DFT (r2SCAN) predicts that Rb<sub>2</sub>Ni(PO<sub>4</sub>)(OH) (#9) has an E<sub>form</sub> of -1.92 eV atom⁻¹.
hybrid DFT (HSE06) gives Cs2LiTlF6 (Fm-3m) an E<sub>form</sub> of -2.52 eV atom⁻¹.
DFT (PBE) predicts that ScMg<sub>2</sub>NiAl<sub>2</sub> (#63) has an E<sub>form</sub> of -0.38 eV atom⁻¹.
DFT (r2SCAN) gives YbF3 (Pnma) an E<sub>form</sub> of -4.12 eV atom⁻¹. In the lab, it shows a formation enthalpy of -376 kcal/mol, or -4.08 eV/atom (298 K).
DFT (PBE) predicts that NaMn2F7 (C2/c) has an E<sub>form</sub> of -2.52 eV atom⁻¹.
r²SCAN+D4 gives NbTe<sub>2</sub> (#164) an E<sub>form</sub> of -0.52 eV atom⁻¹.
r²SCAN+rVV10 predicts that CsAgBr<sub>2</sub> (#63) has an E<sub>form</sub> of -1.25 eV atom⁻¹.
r²SCAN+rVV10 gives EuIF (#62) an E<sub>form</sub> of -3.02 eV atom⁻¹.
DFT (r2SCAN) gives IrSn<sub>4</sub> (#142) an E<sub>form</sub> of -0.15 eV atom⁻¹.
DFT (r2SCAN) gives CsBeAsO<sub>4</sub> (#216) an E<sub>form</sub> of -2.03 eV atom⁻¹.
r²SCAN+rVV10 gives Hg<sub>2</sub>O (#13) an E<sub>form</sub> of -0.28 eV atom⁻¹.
r²SCAN+rVV10 predicts that NaRhP (#129) has an E<sub>form</sub> of -0.67 eV atom⁻¹.
DFT (r2SCAN) gives BaLaMoO<sub>4</sub> (#107) an E<sub>form</sub> of -2.81 eV atom⁻¹.
DFT (r2SCAN) gives BeB<sub>2</sub>C<sub>2</sub> (#62) an E<sub>form</sub> of -0.09 eV atom⁻¹.
DFT (r2SCAN) gives KAlSi (#129) an E<sub>form</sub> of -0.15 eV atom⁻¹.
DFT (r2SCAN) predicts that NbGa<sub>2</sub> (#63) has an E<sub>form</sub> of -0.35 eV atom⁻¹.
r²SCAN+rVV10 predicts that HfGeF<sub>8</sub> (#15) has an E<sub>form</sub> of -3.31 eV atom⁻¹.
r²SCAN+U gives MnNb<sub>2</sub>O<sub>6</sub> (#12) an E<sub>form</sub> of -2.82 eV atom⁻¹.
DFT (r2SCAN) gives ReCo (#51) an E<sub>form</sub> of 0.03 eV atom⁻¹.
DFT (r2SCAN) gives NbWOsB (#36) an E<sub>form</sub> of -0.34 eV atom⁻¹.
r²SCAN+rVV10 gives Te<sub>6</sub>ICl<sub>2</sub> (#12) an E<sub>form</sub> of -0.21 eV atom⁻¹.
r²SCAN+rVV10 gives Zr<sub>2</sub>ZnN (#63) an E<sub>form</sub> of -1.19 eV atom⁻¹.
rev-vdW-DF2 gives AgAuBr<sub>2</sub>Cl<sub>2</sub> (#15) an E<sub>form</sub> of -0.36 eV atom⁻¹.
r²SCAN+rVV10 predicts that K3NaPt2As4 (Pmmn) has an E<sub>form</sub> of -0.59 eV atom⁻¹.